Al(acac) adsorbed on Al/Ru-terminated RuAl(110), acac: acetylacetonate / rev-vdW-DF2 / shortest adsorbate-to-substrate Al–Ru bond distance 2.46 Å / shortest Al(adsorbate)–Al(surface) bond length 2.87 Å / length of the longest C-C bond within the adsorbed species 1.49 Å / Al–O bond distance in the adsorbate 1.84 Å / r_max(C–O), adsorbate-internal bonds 1.30 Å